With PBEsol (partly with r2SCAN force constants) + T-matrix and Boltzmann transport, we obtain for a Si substitutional on Sn in cassiterite (stannic oxide) (uncharged defects at 1E20/cm3, mean over crystal directions) (remark: the same calculation in r2SCAN missed its lab check) a κ_lat at 300 K with boundary scattering (L = 20 nm) of 9.37 W/m·K, a κ_lat at 300 K with boundary scattering (L = 100 nm) of 16.7 W/m·K and a κ_lat at 300 K with boundary scattering (L = 1000 nm) of 25.3 W/m·K.